- MgZn3Ge2Si2N8 [P1]: DFT-PBEsol mixing energy relative to Zn2GeSiN4 and Mg2GeSiN4 in the P21 structure -1.940 meV per atom